Calculated properties

At the GGA-PBEsol level, GaNbO4 [P2/c] shows a static dielectric constant of 26.1.
At the r2SCAN+D3(BJ) level, C12H10N2Te2 [P1, No. 1] shows a lattice constant a of 5.257 Å, a lattice constant b of 7.077 Å, a lattice constant c of 8.810 Å, a density of 2.389 g/cm³, a mean distance to the nearest neighbour of 1.250 Å and a shortest distance from C to its first shell of neighbours of 1.089 Å.